{"formula": "tetragonal rutile tin dioxide", "case": "As replacing O, with 3.12% arsenic", "xc": "DFT (LDA)", "calculated gap between filled and empty levels [eV]": 0.000}
{"formula": "Ba2YB2O6Cl", "sg": "P21/m", "case": "neutral O vacancy (site 3 of 4), 48-site supercell", "xc": "hybrid DFT (HSE06)", "calculated gap between filled and empty levels [eV]": 3.044}
{"formula": "stannite Cu2HgSiTe4", "case": "Pd replacing Hg, on 1 of 4 sublattice sites", "xc": "r2SCAN-L", "calculated gap between filled and empty levels [eV]": 0.000}
{"formula": "Hg4S3Se", "sg": "P3m1", "case": "neutral S-on-Se antisite (site 2 of 2), 48-atom cell", "xc": "DFT (LDA)", "calculated gap between filled and empty levels [eV]": 0.000}
{"formula": "Ge7SSe5Te", "sg": "Cm", "case": "neutral Ge self-interstitial, 42-site supercell", "xc": "hybrid DFT (HSE06)", "calculated gap between filled and empty levels [eV]": 0.000}
{"formula": "RuAl2", "sg": "I4/mmm", "case": "Rh replacing Al, on 1 of 18 sublattice sites", "xc": "DFT (r2SCAN)", "calculated gap between filled and empty levels [eV]": 0.000}
{"formula": "Zr3TiTe8", "case": "ultrathin sheet", "xc": "DFT-PBEsol", "calculated gap between filled and empty levels [eV]": 0.000}
{"formula": "MgVO3", "sg": "Cmcm", "case": "As substituting for V, 1 in 6", "xc": "hybrid DFT (HSE06)", "calculated gap between filled and empty levels [eV]": 1.796, "net spin moment of the cell [μB]": 4, "largest spin moment on one atom [μB]": 0.783}
{"formula": "wurtzite-stannite copper zinc germanium sulfide", "sg": "Pmn21", "case": "Cl replacing S (site 1 of 3), on 1 of 16 sublattice sites", "xc": "CAM-B3LYP", "calculated gap between filled and empty levels [eV]": 3.539, "net spin moment of the cell [μB]": 1, "largest spin moment on one atom [μB]": 0.230}
{"formula": "Ga7NP2As4", "sg": "P1", "case": "Sn replacing As (site 4 of 4), on 1 of 8 sublattice sites", "xc": "DFT (r2SCAN)", "calculated gap between filled and empty levels [eV]": 0.000}
{"formula": "FeSeO4 (iron(II) selenate)", "sg": "Pmn21", "xc": "evGW0@r2SCAN", "remark": "not the ground state", "calculated gap between filled and empty levels [eV]": 2.042}
{"formula": "InGaSe2", "sg": "P-6m2", "case": "Pb substituting for Ga (next to 1 In and 3 Se), 1 in 12", "xc": "HISS", "calculated gap between filled and empty levels [eV]": 0.289, "largest spin moment on one atom [μB]": 0.119}
{"formula": "HfTiN2O", "sg": "I4mm", "case": "vanadium replacing Ti, on 1 of 5 sublattice sites", "xc": "DD-r2SCANH", "calculated gap between filled and empty levels [eV]": 1.881, "net spin moment of the cell [μB]": 1, "largest spin moment on one atom [μB]": 0.945}
{"formula": "LiLuPdGe", "sg": "F-43m", "case": "neutral Pd vacancy, 32-site supercell", "xc": "DD-r2SCANH", "calculated gap between filled and empty levels [eV]": 0.196}
{"formula": "InSbSSe2", "case": "neutral In vacancy in a sheet, 35-site supercell", "xc": "hybrid DFT (HSE06)", "calculated gap between filled and empty levels [eV]": 0.000}
{"formula": "In7GaAsSb7", "sg": "P1", "case": "neutral In vacancy (site 5 of 7), 48-site supercell", "xc": "hybrid DFT (HSE06)", "calculated gap between filled and empty levels [eV]": 0.000}
{"formula": "InGa3As4", "sg": "I-42m", "xc": "DFT (LDA)", "calculated gap between filled and empty levels [eV]": 0.000}
{"formula": "Cd5ZnO6", "sg": "C2/m", "xc": "GAM", "calculated gap between filled and empty levels [eV]": 0.158}
{"formula": "TaTe4 (tantalum tetratelluride)", "sg": "C2/c", "case": "Rh replacing Ta, on 1 of 6 sublattice sites", "xc": "hybrid DFT (HSE06)", "calculated gap between filled and empty levels [eV]": 0.000}
{"formula": "TaNb5As2P4", "sg": "P1", "case": "neutral As-on-Nb antisite (site 5 of 5), 48-atom cell", "xc": "hybrid DFT (HSE06)", "calculated gap between filled and empty levels [eV]": 0.000}
{"formula": "W2Se3Te", "sg": "Pmm2", "case": "Bi replacing W (site 1 of 4), on 1 of 8 sublattice sites", "xc": "hybrid DFT (HSE06)", "calculated gap between filled and empty levels [eV]": 0.000, "net spin moment of the cell [μB]": 1, "largest spin moment on one atom [μB]": 0.356}
{"formula": "cubic perovskite strontium metasilicate", "case": "Cd replacing Si, on 1 of 8 sublattice sites", "xc": "hybrid DFT (HSE06)", "calculated gap between filled and empty levels [eV]": 2.070, "net spin moment of the cell [μB]": 2, "largest spin moment on one atom [μB]": 0.473}
{"formula": "Sr4Bi2O", "sg": "P21/m", "case": "neutral Bi self-interstitial, 28-site supercell", "xc": "DFT (LDA)", "calculated gap between filled and empty levels [eV]": 0.000}
{"formula": "alpha-bismuth monoiodide", "case": "Sn replacing Bi (site 2 of 4), with 12.5% tin", "xc": "HSE06+D3(BJ)", "calculated gap between filled and empty levels [eV]": 0.000}
{"formula": "Sb3Te2S", "sg": "P-3m1", "xc": "PBEsol+D3(BJ)", "calculated gap between filled and empty levels [eV]": 0.020}
{"formula": "HgSe (mercury selenide)", "sg": "P42/mnm", "case": "Ga replacing Hg, on 1 of 16 sublattice sites", "xc": "hybrid DFT (HSE06)", "calculated gap between filled and empty levels [eV]": 0.000}
{"formula": "ScBi3O6", "sg": "P21/c", "case": "neutral Sc vacancy, 40-atom cell", "xc": "hybrid DFT (HSE06)", "calculated gap between filled and empty levels [eV]": 1.032, "net spin moment of the cell [μB]": 1, "largest spin moment on one atom [μB]": 0.192}
{"formula": "ScAgSnS4", "sg": "Imma", "case": "Ge replacing Sn, on 1 of 4 sublattice sites", "xc": "DFT-PBEsol", "calculated gap between filled and empty levels [eV]": 0.000}
{"formula": "SnGeSeTe", "sg": "Cm", "xc": "DFT (LDA)", "calculated gap between filled and empty levels [eV]": 0.174}
{"formula": "HfZrS2Te2", "case": "Bi replacing Te (next to 2 Hf and 1 Zr) in a sheet, with 25% bismuth", "xc": "hybrid DFT (HSE06)", "calculated gap between filled and empty levels [eV]": 0.000}
{"formula": "δ-GaSe", "sg": "P63mc", "case": "Bi substituting for Se (site 3 of 4), 1 in 24", "xc": "HSE06+D3(BJ)", "calculated gap between filled and empty levels [eV]": 0.000}
{"formula": "SrVSi2O7", "sg": "Cmcm", "case": "S substituting for O (site 4 of 4), 1 in 28", "xc": "DFT-PBEsol", "calculated gap between filled and empty levels [eV]": 1.143}